DFT results

1. polar orthorhombic (Pca21) ZrO2 with Ca on 3.12% of the cation sites and W on 3.12% of the cation sites, stress-free, one quasi-random Zr30CaWO64 cell, uniform polarization reversal with oxygen crossing the cation planes, through Pbcm: r²SCAN+rVV10 volume per cation site (TS) 33.15 Å³, theoretical energy band gap (at the transition state) 2.9 eV